{"formula": "one H2 molecule on free-standing monolayer 1H-MoS2 with two neighbouring S vacancies in the upper face", "xc": "r²SCAN+rVV10", "remark": "r2SCAN+rVV10 missed its lab check on the few such cases measured; the molecule can also react with the sheet", "signed depth of the upper-side physisorption well (negative if bound) [eV]": -0.060}
{"formula": "amorphous-phase ZrSiO4", "case": "reaction Si-O + H2 → Si-H + H-O of one molecule with one Si-O bond, at one 1.65 Å bond picked as typical, with the attacked Si bonded to 4 O, and the leaving O to 1 Si and 2 Zr at angles of 98° and 139° to the bond", "xc": "r²SCAN on r²SCAN+rVV10 geometries", "remark": "barely checked against measurements; a learned potential made the glass; probably about 0.2 eV too low, to judge by coupled cluster on molecules; the search is unsure in glasses with a metal; the attacked bond doesn't fully break", "reaction barrier measured from the free molecule and the empty glass [eV]": 2.63}
{"formula": "trigonal silica", "sg": "P3121, no. 152", "case": "α-quartz structure, in tension along [2-1-10], other stresses relaxed", "xc": "r²SCAN", "remark": "past the first instability in r2SCAN", "strain perpendicular to both the pulling direction and [01-10] at 27.5% axial extension [%]": -10.9}
{"formula": "amorphous Ga-Zn mixed oxide with a molar Ga-to-Zn ratio of 1:5", "case": "O atom (bonded to 1 Ga and 2 Zn; 2.75 Å from the defect) at an O vacancy holding one H (charge +1; as H on metal; the missing O was bonded to 1 Ga and 3 Zn; nearest metals Ga at 1.7 Å, Zn at 2.0 Å, Zn at 2.3 Å, Zn at 2.4 Å and Zn at 3.4 Å)", "xc": "r²SCAN", "remark": "not checked against measurements; a learned potential made the glass; without the cell's charged background, about 0.2 eV higher per unit of positive charge; with the core hole its sign may differ", "initial-state O 1s binding energy relative to the average for oxygen in the defect-free film [eV]": 0.01, "O 1s binding energy shift without final-state effects, relative to the same atom in the absence of the defect [eV]": 0.21}